Ca2CrH6 in Fm-3m was studied in r2SCAN meta-GGA, where its optical absorption per unit volume of a small spherical particle in water between 400 and 700 nm equals 2.5 μm²/μm³ and its optical absorption per unit volume of a small spherical particle in water between 700 and 1350 nm equals 0.67 μm²/μm³.
Within r2SCAN with spin–orbit coupling, SbO(PO4) in Fddd is found to have a spin splitting of the valence band of 0.00 meV, a spin-splitting parameter α of the valence band of 0.00 eV Å, a spin splitting of the conduction band of 0.00 meV and a conduction-band spin-splitting coefficient α of 0.00 eV Å.